According to transition-state theory on r2SCAN+rVV10, the reaction MoH2(PhEt)* + H2 → MoH3(PhEt·H)* on Si(100)-(2×1), with one H on each dimer atom, carrying the product of Mo(PhEt)2 → Mo(PhEt)* + PhEt (with further changes of bonds) (1.18 nm² periodic slab, gas held at 10 Pa) (remark: not checked against measurements; a lower path may exist; the precursor's own reaction is doubtful; the product can fall back, so it assumes a further step that takes 1 s) has a log10 of the site-normalised net rate (s⁻¹) at 150 °C, parallel reactions not considered of -16.9, a log10 of the site-normalised net rate (s⁻¹) at 250 °C, parallel reactions not considered of -15.7, a log10 of the site-normalised net rate (s⁻¹) at 350 °C, parallel reactions not considered of -14.9 and a log10 of the site-normalised net rate (s⁻¹) at 450 °C, parallel reactions not considered of -14.3.

According to transition-state theory on optB88-vdW//r2SCAN+rVV10, the reaction Mo(CO)6 → Mo(CO)5* + CO* at a full inhibitor layer of butanethiol (bound by BuSH → C4H9S* + ½ H2; 5.9 per nm²), less one molecule per cell, on Mo(110) (clean surface) (1.54 nm² periodic slab, gas held at 10 Pa) (remark: not checked against measurements; from a constrained structure, not a true saddle; the inhibitors move aside, over an unknown barrier; the top may be a constrained point on the way into the layer; the top of the way in, as none of the reaction's own was located; with estimated vibrations) has a log10 of the site-normalised net rate (s⁻¹) at 150 °C, parallel reactions not considered of -13.9, a log10 of the site-normalised net rate (s⁻¹) at 250 °C, parallel reactions not considered of -11.3 and a log10 of the site-normalised net rate (s⁻¹) at 350 °C, parallel reactions not considered of -9.5.

According to transition-state theory on r2SCAN+rVV10, the reaction LaCp3 → La(C5H5)2* + C5H5* (LaCp3 = tris(cyclopentadienyl)lanthanum) on amorphous HfO$_2$ film surface with an areal OH density of 6.7/nm² (1.19 nm² periodic slab, gas held at 10 Pa) (remark: this method missed its lab check on sticking probabilities; one patch of a glass that a learned potential made; the product can fall back, so it assumes a further step that takes 1 s; with estimated vibrations) has a log10 of the site-normalised net rate (s⁻¹) at 150 °C, parallel reactions not considered of -2.5, a log10 of the site-normalised net rate (s⁻¹) at 250 °C, parallel reactions not considered of -2.4, a log10 of the site-normalised net rate (s⁻¹) at 350 °C, parallel reactions not considered of -4.2 and a log10 of the site-normalised net rate (s⁻¹) at 450 °C, parallel reactions not considered of -5.7.

According to transition-state theory on optB88-vdW//r2SCAN+rVV10, the reaction [C6H5N]H* + WOCl4 → [C6H5N]WOCl3* + HCl at a full inhibitor layer of aniline (bound by aniline → C6H6N* + ½ H2; 4.5 per nm²), less one molecule per cell, on bare TiN(100) (1.78 nm² cell, gas at 10 Pa) (remark: not checked against measurements; an upper limit; with estimated vibrations) has a log10 of the site-normalised net rate (s⁻¹) at 250 °C, parallel reactions not considered of 4.1, a log10 of the site-normalised net rate (s⁻¹) at 400 °C, parallel reactions not considered of 4.0 and a log10 of the site-normalised net rate (s⁻¹) at 550 °C, parallel reactions not considered of 4.0.

According to transition-state theory on optB88-vdW//r2SCAN+rVV10, the reaction MoOF3* + H2 → MoHF3(OH)* on hydroxylated monoclinic ZrO$_2$($\bar{1}$11), with 4.5 bridging OH per nm², carrying the product of O-H* + MoOF$_4$ → O-MoOF$_3$* + HF (1.33 nm² periodic slab, gas held at 10 Pa) (remark: not checked against measurements; includes a rearrangement of the surface; the product can fall back, so it assumes a further step that takes 1 s; with estimated vibrations) has a log10 of the site-normalised net rate (s⁻¹) at 150 °C, parallel reactions not considered of -15.9, a log10 of the site-normalised net rate (s⁻¹) at 250 °C, parallel reactions not considered of -15.0, a log10 of the site-normalised net rate (s⁻¹) at 350 °C, parallel reactions not considered of -14.5 and a log10 of the site-normalised net rate (s⁻¹) at 450 °C, parallel reactions not considered of -14.1.

According to transition-state theory on rev-vdW-DF2//r2SCAN+rVV10, the reaction Ru(tmm)(CO)3 → C7H5O3Ru* + H* (by C-H scission; Ru(tmm)(CO)3 = tricarbonyl(trimethylenemethane)ruthenium) at a full inhibitor layer of ethanol (bound by EtOH → C2H5O* + ½ H2; 6.7 per nm²) on bare W(110) (1.48 nm² cell, gas at 10 Pa) (remark: not checked against measurements; assumes that the H is carried off; from a constrained structure, not a true saddle; the inhibitors move aside, over an unknown barrier; the top may be a constrained point on the way into the layer; with estimated vibrations) has a log10 of the site-normalised net rate (s⁻¹) at 150 °C, parallel reactions not considered of -34.0, a log10 of the site-normalised net rate (s⁻¹) at 250 °C, parallel reactions not considered of -28.1 and a log10 of the site-normalised net rate (s⁻¹) at 350 °C, parallel reactions not considered of -24.1.

According to transition-state theory on r2SCAN+rVV10, the reaction O-H* + Ru(EtCp)2 → O-Ru(EtCp)* + EtCpH (Ru(EtCp)2 = bis(ethylcyclopentadienyl)ruthenium) at a full inhibitor layer of acetic acid (bound by AcOH + OH* → C2H3O2* + H2O; 3.8 per nm²), less one molecule per cell, on disordered RuO$_2$ layer on Ru(0001), with 3.8 OH per nm² (a model of ruthenium's native oxide) (1.57 nm² periodic slab, gas held at 10 Pa) (remark: not checked against measurements; one patch of a glass that a learned potential made; the reference layer relaxed to a lower form; with estimated vibrations) has a log10 of the site-normalised net rate (s⁻¹) at 150 °C, parallel reactions not considered of -14.9, a log10 of the site-normalised net rate (s⁻¹) at 250 °C, parallel reactions not considered of -12.4 and a log10 of the site-normalised net rate (s⁻¹) at 350 °C, parallel reactions not considered of -10.6.

According to transition-state theory on rev-vdW-DF2//r2SCAN+rVV10, the reaction C6H15Si* + H2O → C6H16OSi + H* at a full inhibitor layer of butyl(dimethylamino)dimethylsilane (bound by SiMe2(nBu)(NMe2) + H* → SiC6H15* + C2H7N; 2.1 per nm²) on amorphous SiO2 with 4.1 OH per nm² (1.45 nm² cell, gas at 10 Pa) (remark: r2SCAN+rVV10 missed its lab check on layers' densities and losses; a higher saddle may lie on the way; one patch of a glass that a learned potential made; the slab has a lower form) has a log10 of the site-normalised net rate (s⁻¹) at 150 °C, parallel reactions not considered of -11.5, a log10 of the site-normalised net rate (s⁻¹) at 250 °C, parallel reactions not considered of -9.3, a log10 of the site-normalised net rate (s⁻¹) at 350 °C, parallel reactions not considered of -7.7 and a log10 of the site-normalised net rate (s⁻¹) at 450 °C, parallel reactions not considered of -6.6.

According to transition-state theory on rev-vdW-DF2//r2SCAN+rVV10, the reaction O-H* + Ru(tmm)(CO)3 → O-Ru(CO)3(tmm·H)* (Ru(tmm)(CO)3 = tricarbonyl(trimethylenemethane)ruthenium) at a full inhibitor layer of aniline (bound by aniline + OH* → C6H6N* + H2O; 4.3 per nm²), less one molecule per cell, on amorphous InGaZnO4 with 6.9 OH per nm² (1.16 nm² cell, gas at 10 Pa) (remark: not checked against measurements; one patch of a glass that a learned potential made; other bonds change too; the product can fall back, so it assumes a further step that takes 1 s; the slab has a lower form; with estimated vibrations) has a log10 of the site-normalised net rate (s⁻¹) at 150 °C, parallel reactions not considered of -20.8, a log10 of the site-normalised net rate (s⁻¹) at 250 °C, parallel reactions not considered of -19.4 and a log10 of the site-normalised net rate (s⁻¹) at 350 °C, parallel reactions not considered of -18.5.

At the transition-state theory on rev-vdW-DF2//r2SCAN+rVV10 level, the reaction Ru(C6H6)(chd·H)* + H2 → RuH(C6H6)* + chd·H2 on amorphous WO3 with 4.1 OH per nm² (a model of tungsten's native oxide), carrying the product of O-H* + Ru(C6H6)(chd) → O-Ru(C6H6)(chd·H)* (1.46 nm² cell, gas at 10 Pa) (remark: not checked against measurements; a lower path may exist; one patch of a glass that a learned potential made; other bonds change too; with estimated vibrations) shows a log10 of the site-normalised net rate (s⁻¹) at 150 °C, parallel reactions not considered of -1.9, a log10 of the site-normalised net rate (s⁻¹) at 250 °C, parallel reactions not considered of -0.7, a log10 of the site-normalised net rate (s⁻¹) at 350 °C, parallel reactions not considered of 0.2 and a log10 of the site-normalised net rate (s⁻¹) at 450 °C, parallel reactions not considered of 0.8.

According to transition-state theory on rev-vdW-DF2//r2SCAN+rVV10, the reaction MoO2Cl2 → MoOCl2* + O* at a full inhibitor layer of butylphosphonic acid (bound by BuPO3H2 → PC4H10O3* + ½ H2; 5.7 per nm²) on Ru(0001) (clean surface) (1.57 nm² periodic slab, gas held at 10 Pa) (remark: not checked against measurements; a higher saddle may lie on the way; an inhibitor lifts off the surface, over an unknown barrier; from a constrained structure, not a true saddle; includes a rearrangement of the surface; other bonds change too; the adsorbed precursor is ionized, so this holds only at about one per cell; the inhibitors move aside, over an unknown barrier; the product can fall back, so it assumes a further step that takes 1 s; the reference layer relaxed to a lower form; the top may be a constrained point on the way into the layer; with estimated vibrations) has a log10 of the site-normalised net rate (s⁻¹) at 250 °C, parallel reactions not considered of -12.8.

According to transition-state theory on optB88-vdW//r2SCAN+rVV10, the reaction O-H* + MoO2Cl2 → O-MoO2Cl* + HCl on GaN(0001), with OH on three in four of the top Ga atoms and H2O on the rest (1.05 nm² cell, gas at 10 Pa) (remark: r2SCAN+rVV10 missed its lab check on sticking probabilities; a lower path may exist; includes a rearrangement of the surface; other bonds change too; the polar slab has an unscreened field; the slab has a lower form) has a log10 of the site-normalised net rate (s⁻¹) at 150 °C, parallel reactions not considered of 0.9, a log10 of the site-normalised net rate (s⁻¹) at 250 °C, parallel reactions not considered of 0.2, a log10 of the site-normalised net rate (s⁻¹) at 350 °C, parallel reactions not considered of -0.3 and a log10 of the site-normalised net rate (s⁻¹) at 450 °C, parallel reactions not considered of -0.6.

According to transition-state theory on optB88-vdW//r2SCAN+rVV10, the reaction [C3H7O]* + Hf(NMe2)4 → NMe2* + [C3H7O]Hf(NMe2)3 (Hf(NMe2)4 = tetrakis(dimethylamido)hafnium) at a full inhibitor layer of isopropanol (bound by iPrOH → C3H7O* + ½ H2; 3.4 per nm²), less one molecule per cell, on bare Cu(111) (1.48 nm² cell, gas at 10 Pa) (remark: not checked against measurements; from a constrained structure, not a true saddle; the products lie above the transition state; the top may be a constrained point on the way into the layer; with estimated vibrations) has a log10 of the site-normalised net rate (s⁻¹) at 150 °C, parallel reactions not considered of -3.1, a log10 of the site-normalised net rate (s⁻¹) at 250 °C, parallel reactions not considered of -3.5 and a log10 of the site-normalised net rate (s⁻¹) at 350 °C, parallel reactions not considered of -3.8.

At the transition-state theory on rev-vdW-DF2//r2SCAN+rVV10 level, the reaction MoO2Cl2 → MoO2Cl* + Cl* at a full inhibitor layer of acetic acid (bound by AcOH → C2H3O2* + ½ H2; 7.2 per nm²) on bare Pt(111) (1.67 nm² cell, gas at 10 Pa) (remark: not checked against measurements; an inhibitor lifts off the surface, over an unknown barrier; from a constrained structure, not a true saddle; includes a rearrangement of the surface; the inhibitors move aside, over an unknown barrier; the product can fall back, so it assumes a further step that takes 1 s; the top may be a constrained point on the way into the layer; with estimated vibrations) shows a log10 of the site-normalised net rate (s⁻¹) at 250 °C, parallel reactions not considered of -9.7, a log10 of the site-normalised net rate (s⁻¹) at 400 °C, parallel reactions not considered of -9.7 and a log10 of the site-normalised net rate (s⁻¹) at 550 °C, parallel reactions not considered of -10.3.

At the transition-state theory on ωB97M-V//r2SCAN+rVV10 level, the reaction Ru(dmpd)2 → Ru(dmpd)* + dmpd* (Ru(dmpd)2 = bis(2,4-dimethylpentadienyl)ruthenium) on amorphous Al2O3 with 7.2 OH per nm² (2.22 nm² cell, gas at 10 Pa) (remark: r2SCAN+rVV10 missed its lab check on sticking probabilities; a higher saddle may lie on the way; an approximate top, which may be no true saddle; one patch of a glass that a learned potential made; other bonds change too; the product can fall back, so it assumes a further step that takes 1 s; the slab has a lower form; with estimated vibrations) shows a log10 of the site-normalised net rate (s⁻¹) at 150 °C, parallel reactions not considered of -27.8, a log10 of the site-normalised net rate (s⁻¹) at 250 °C, parallel reactions not considered of -25.3, a log10 of the site-normalised net rate (s⁻¹) at 350 °C, parallel reactions not considered of -23.6 and a log10 of the site-normalised net rate (s⁻¹) at 450 °C, parallel reactions not considered of -22.4.

At the transition-state theory on optB88-vdW//r2SCAN+rVV10 level, the reaction [C5H7O2]* + Ru(cymene)(chd) → [C5H7O2]Ru(cymene)* + chd (Ru(cymene)(chd) = (1,3-cyclohexadiene)(p-cymene)ruthenium) at a full inhibitor layer of acetylacetone (enol) (bound by Hacac + NH2* → C5H7O2* + NH3; 3.4 per nm²), less one molecule per cell, on amorphous Si$_3$N$_4$ with 4.3×10¹⁴ cm⁻² NH$_2$ and 4.3×10¹⁴ cm⁻² NH (1.16 nm² periodic slab, gas held at 10 Pa) (remark: not checked against measurements; a spectator ligand has slipped on or left its metal; crowded by its periodic images; from a constrained structure, not a true saddle; its edge-sharing tetrahedra may be unusually reactive; one patch of a glass that a learned potential made; the products lie above the transition state; the slab has a lower form; with estimated vibrations) shows a log10 of the site-normalised net rate (s⁻¹) at 150 °C, parallel reactions not considered of -18.0, a log10 of the site-normalised net rate (s⁻¹) at 250 °C, parallel reactions not considered of -14.6 and a log10 of the site-normalised net rate (s⁻¹) at 350 °C, parallel reactions not considered of -12.3.

According to transition-state theory on HSE06-D3(BJ)//r2SCAN+rVV10, the reaction Ru(C5H5)(C5H4)* + H2 → RuH(C5H4)* + CpH on wurtzite CoO(0001) with 5.7 bridging OH per nm² (a model of cobalt's native oxide), carrying the product of RuCp2 → C10H9Ru* + H* (by C-H scission, and then H2O leaves to the gas, taking the surface's OH with it) (1.40 nm² periodic slab, gas held at 10 Pa) (remark: not checked against measurements; the precursor's own reaction is doubtful) has a log10 of the site-normalised net rate (s⁻¹) at 150 °C, parallel reactions not considered of -26.5, a log10 of the site-normalised net rate (s⁻¹) at 250 °C, parallel reactions not considered of -19.9, a log10 of the site-normalised net rate (s⁻¹) at 350 °C, parallel reactions not considered of -15.5 and a log10 of the site-normalised net rate (s⁻¹) at 450 °C, parallel reactions not considered of -12.4.

At the transition-state theory on optB88-vdW//r2SCAN+rVV10 level, the reaction Ge-H* + Ru(EtCp)2 → Ge-Ru(EtCp)* + EtCpH (Ru(EtCp)2 = bis(ethylcyclopentadienyl)ruthenium) on Si0.5Ge0.5(100)-(2×1), with one H on each dimer atom (1.22 nm² cell, gas at 10 Pa) (remark: r2SCAN+rVV10 missed its lab check on sticking probabilities; one random arrangement of the alloy) shows a log10 of the site-normalised net rate (s⁻¹) at 150 °C, parallel reactions not considered of -13.5, a log10 of the site-normalised net rate (s⁻¹) at 250 °C, parallel reactions not considered of -10.3, a log10 of the site-normalised net rate (s⁻¹) at 350 °C, parallel reactions not considered of -8.5 and a log10 of the site-normalised net rate (s⁻¹) at 450 °C, parallel reactions not considered of -7.3.

At the transition-state theory on r2SCAN+rVV10 level, the reaction Ru(EtCp)2 → Ru(EtCp)* + EtCp* (Ru(EtCp)2 = bis(ethylcyclopentadienyl)ruthenium) on Rh(111) (clean surface) (0.99 nm² periodic slab, gas held at 10 Pa) (remark: this method missed its lab check on sticking probabilities; a higher saddle may lie on the way; crowded by its periodic images; r2SCAN+rVV10's magnetism here may be an artefact; the adsorbed molecule has a nearly broken bond) shows a log10 of the site-normalised net rate (s⁻¹) at 150 °C, parallel reactions not considered of 4.2, a log10 of the site-normalised net rate (s⁻¹) at 250 °C, parallel reactions not considered of 4.1, a log10 of the site-normalised net rate (s⁻¹) at 350 °C, parallel reactions not considered of 4.1 and a log10 of the site-normalised net rate (s⁻¹) at 450 °C, parallel reactions not considered of 4.1.

According to transition-state theory on optB88-vdW//r2SCAN+rVV10, the reaction RuCp2 → C10H9Ru* + H* (by C-H scission, and then H2O leaves to the gas, taking the surface's OH with it; RuCp2 = bis(cyclopentadienyl)ruthenium) on amorphous MoO$_3$ with 4.1 × 10¹⁴ OH/cm² (model of Mo native oxide) (1.46 nm² periodic slab, gas held at 10 Pa) (remark: r2SCAN+rVV10 missed its lab check on sticking probabilities; a lower path may exist; a spin crossing wasn't calculated; a structure isn't fully relaxed; an electron probably moves on adsorption; an upper limit; from a constrained structure, not a true saddle; its electronic state is in doubt; one patch of a glass that a learned potential made; the adsorbed molecule is an ion; the path was followed in a higher electronic state; with estimated vibrations) has a log10 of the site-normalised net rate (s⁻¹) at 150 °C, parallel reactions not considered of -5.6, a log10 of the site-normalised net rate (s⁻¹) at 250 °C, parallel reactions not considered of -3.6, a log10 of the site-normalised net rate (s⁻¹) at 350 °C, parallel reactions not considered of -2.9 and a log10 of the site-normalised net rate (s⁻¹) at 450 °C, parallel reactions not considered of -2.5.

According to transition-state theory on optB88-vdW//r2SCAN+rVV10, the reaction RuCpEt(CO)2 → Ru(C5H5)(CO)2* + Et* (RuCpEt(CO)2 = dicarbonyl(cyclopentadienyl)(ethyl)ruthenium) on clean c-TaN(100), distorted (1.54 nm² periodic slab, gas held at 10 Pa) (remark: r2SCAN+rVV10 missed its lab check on sticking probabilities; a structure isn't fully relaxed; its electronic state is in doubt; the ideal slab's distortion is peculiar to this cell) has a log10 of the site-normalised net rate (s⁻¹) at 150 °C, parallel reactions not considered of 4.2, a log10 of the site-normalised net rate (s⁻¹) at 250 °C, parallel reactions not considered of 4.2, a log10 of the site-normalised net rate (s⁻¹) at 350 °C, parallel reactions not considered of 4.1 and a log10 of the site-normalised net rate (s⁻¹) at 450 °C, parallel reactions not considered of 4.1.

At the transition-state theory on optB88-vdW//r2SCAN+rVV10 level, the reaction Hf(NMe2)4 → C8H23HfN4* + H* (by C-H scission, on the surface's metal atoms; Hf(NMe2)4 = tetrakis(dimethylamido)hafnium) on bare β-Mo2N(001) (1.44 nm² periodic slab, gas held at 10 Pa) (remark: r2SCAN+rVV10 missed its lab check on sticking probabilities; assumes that the H is carried off; its electronic state is in doubt; r2SCAN+rVV10's magnetism here may be an artefact; the slab has a lower form) shows a log10 of the site-normalised net rate (s⁻¹) at 150 °C, parallel reactions not considered of 4.1, a log10 of the site-normalised net rate (s⁻¹) at 250 °C, parallel reactions not considered of 4.1, a log10 of the site-normalised net rate (s⁻¹) at 350 °C, parallel reactions not considered of 4.0 and a log10 of the site-normalised net rate (s⁻¹) at 450 °C, parallel reactions not considered of 4.0.

According to transition-state theory on r2SCAN+rVV10, the reaction Ru(EtCp)2 → Ru(EtCp)* + EtCp* (Ru(EtCp)2 = bis(ethylcyclopentadienyl)ruthenium) at a full inhibitor layer of butylphosphonic acid (bound by BuPO3H2 → PC4H10O3* + ½ H2; 5.4 per nm²) on bare Co(0001) (1.47 nm² cell, gas at 10 Pa) (remark: not checked against measurements; a surface atom is drawn up, over an unknown barrier; from a constrained structure, not a true saddle; the final products' energy is unknown; the top may be a constrained point on the way into the layer; with estimated vibrations) has a log10 of the site-normalised net rate (s⁻¹) at 150 °C, parallel reactions not considered of -52.0, a log10 of the site-normalised net rate (s⁻¹) at 250 °C, parallel reactions not considered of -42.3 and a log10 of the site-normalised net rate (s⁻¹) at 350 °C, parallel reactions not considered of -35.7.

According to transition-state theory on optB88-vdW//r2SCAN+rVV10, the reaction Si-[C3H9Si]* + Hf(NMe2)4 → Si-Hf(NMe2)3* + [C3H9Si]NMe2* (Hf(NMe2)4 = tetrakis(dimethylamido)hafnium) at a full inhibitor layer of (dimethylamino)trimethylsilane (bound by SiMe3(NMe2) → SiC3H9* + C2H6N*; 1.3 per nm²) on clean C54-TiSi$_2$(001) surface (1.57 nm² periodic slab, gas held at 10 Pa) (remark: not checked against measurements; the slab has a lower form; with estimated vibrations) has a log10 of the site-normalised net rate (s⁻¹) at 150 °C, parallel reactions not considered of -18.8, a log10 of the site-normalised net rate (s⁻¹) at 250 °C, parallel reactions not considered of -16.6 and a log10 of the site-normalised net rate (s⁻¹) at 350 °C, parallel reactions not considered of -15.1.